First-principles data

La4P3Sb in Pmmm, C substituting for P (site 2 of 2), 1 in 12
functional: r2SCAN meta-GGA
energy of substitution: 5.08 eV

HgAl₂S₄ in #82
functional: DFT (PBEsol)
calculated largest gap near EF: 2.151 eV
calculated E_LUMO − E_HOMO: 2.151 eV

(112̄0)-oriented LiAgC₂ surface in #187, 3.8 Å slab
functional: DFT-LDA
ionization energy: 6.68 eV

Ti₃TaAl₂N₂ in #156, S-on-N substitution (S_N) (next to 3 Ta and 3 Ti), 1 in every 8 substituted
functional: r2SCAN+D3(BJ)
DOS near EF (about ±0.4 eV): 0.436 states/eV per atom

(001)-oriented rutile hafnium dioxide surface, 4.8 Å slab
functional: r2SCAN meta-GGA
E_vac − E_CBM: 1.86 eV
experiment: HfO2 (phase not stated): electron affinity 2.7 eV

BaBi₄O₆Cl₂ in #139, neutral missing Bi atom (V_Bi) (site 1 of 2), supercell size: 26 atoms
functional: optB86b-vdW
DOS near EF (about ±0.4 eV): 0.720 states/eV per atom

Pd₂Cu₁₃ in #2, Pt-on-Pd substitution (Pt_Pd), 1 in every 4 substituted
functional: BEEF-vdW
DOS near EF (about ±0.4 eV): 0.307 states/eV per atom

(0001)-oriented Rh₂Al₃ surface in #164, 10.2 Å slab
functional: DFT (PBEsol)
E_vac − EF: 4.50 eV

(110)-oriented AgAsO₃ surface in #12, 12.2 Å slab
functional: DFT-LDA
ionization energy: 6.58 eV

(101̄1)-oriented Mg₂ScPd₂ surface in #164, 12.7 Å slab
functional: HISS
DOS near EF (about ±0.2 eV): 0.460 states/eV per atom

Zr₄InN₂ in #63, Zn-on-In substitution (Zn_In), 1 in every 4 substituted
functional: HSE06 hybrid DFT
energy of substitution: -0.23 eV

(101)-oriented La₄YSn₃ surface in #140, 8.3 Å slab
functional: DFT (PBEsol)
surface energy per unit area: 0.97 J m-2

MoRu₃Al₂ in #123, Ge-on-Al substitution (Ge_Al), 1 in every 8 substituted
functional: r2SCAN+rVV10
energy of substitution: 0.77 eV

(010)-oriented CsLiCdO₂ surface in #2, 16.9 Å slab
functional: BLYP+D3(BJ)
E_vac − E_CBM: 1.70 eV

(010)-oriented Ca₂AlBiO₆ surface in #14, 11.1 Å slab
functional: TM
ionization energy: 5.88 eV

(101̄0)-oriented Y₂Ir₃Ga surface in #194, 9.5 Å slab
functional: DFT (PBEsol)
DOS near EF (about ±0.2 eV): 0.690 states/eV per atom